Compound; System; Theory; Remark; Relaxed depth of the O that stays (below the host's highest atom, negative above it) [Å]; Number of the slab's bonds left broken (between the atoms that remain, after relaxing); Number of new bonds in the slab (between the atoms that remain, after relaxing)
m-HfO2(-111) fluorinated to 18.3 F atoms/nm²; one impact of a neutral 5 eV O atom, 0° incidence, line of flight 1.14 Å from F located 1.0 Å above the top and 1.30 Å from Hf located 0.5 Å under the top, surface temperature 0 K; r2SCAN molecular dynamics; "not checked against measurements; one trajectory, not a mean"; -0.9; 2; 0.00